r2SCAN+U gives La₂NiCoO₆ (lanthanum nickel cobalt oxide) in R3̄ a mean onsite force constant of the lanthanum atoms of 167 N/m, a mean onsite force constant of the nickel atoms of 249 N/m, a mean onsite force constant of the cobalt atoms of 457 N/m and a mean onsite force constant of the oxygen atoms of 156 N/m.
DFT-r2SCAN gives NiPd3Si4 in P21/m a mean onsite force constant of the nickel atoms of 130 N/m, a mean onsite force constant of the palladium atoms of 155 N/m and a mean onsite force constant of the silicon atoms of 142 N/m.
r2SCAN+U gives NiP2O6 in C2/c a mean onsite force constant of the nickel atoms of 204 N/m, a mean onsite force constant of the phosphorus atoms of 1015 N/m and a mean onsite force constant of the oxygen atoms of 398 N/m.
r2SCAN+U gives CsVOF₃ in Pbam a mean onsite force constant of the cesium atoms of 33 N/m, a mean onsite force constant of the vanadium atoms of 554 N/m, a mean onsite force constant of the oxygen atoms of 276 N/m and a mean onsite force constant of the fluorine atoms of 121 N/m.
r2SCAN+rVV10 gives AgIrCl₆ (silver iridium chloride) in C2 a mean onsite force constant of the silver atoms of 101 N/m, a mean onsite force constant of the iridium atoms of 373 N/m and a mean onsite force constant of the chlorine atoms of 97 N/m.
DFT-r2SCAN gives MgZrO3 in R3c a mean onsite force constant of the magnesium atoms of 162 N/m, a mean onsite force constant of the zirconium atoms of 374 N/m and a mean onsite force constant of the oxygen atoms of 200 N/m.
DFT-r2SCAN predicts that intermetallic WAl₅ in P6₃22 has a mean onsite force constant of the tungsten atoms of 237 N/m and a mean onsite force constant of the aluminum atoms of 136 N/m.
DFT-r2SCAN predicts that YCuSi (yttrium copper silicide) in P6₃/mmc has a mean onsite force constant of the yttrium atoms of 101 N/m, a mean onsite force constant of the copper atoms of 105 N/m and a mean onsite force constant of the silicon atoms of 134 N/m.
DFT-r2SCAN gives Mg₄NF₅ in C2/m a mean onsite force constant of the magnesium atoms of 180 N/m, a mean onsite force constant of the nitrogen atoms of 285 N/m and a mean onsite force constant of the fluorine atoms of 102 N/m.
DFT-r2SCAN gives SrIn₂O₄ (strontium indium oxide) in Pnma a mean onsite force constant of the strontium atoms of 134 N/m, a mean onsite force constant of the indium atoms of 253 N/m and a mean onsite force constant of the oxygen atoms of 159 N/m.
DFT-r2SCAN predicts that Ta₂O₅ (tantalum oxide) in C2/m has a mean onsite force constant of the tantalum atoms of 528 N/m and a mean onsite force constant of the oxygen atoms of 243 N/m.
DFT-r2SCAN gives La₂SiO₄(CN₂) in P2₁/c a mean onsite force constant of the lanthanum atoms of 168 N/m, a mean onsite force constant of the silicon atoms of 768 N/m, a mean onsite force constant of the carbon atoms of 869 N/m, a mean onsite force constant of the oxygen atoms of 265 N/m and a mean onsite force constant of the nitrogen atoms of 481 N/m.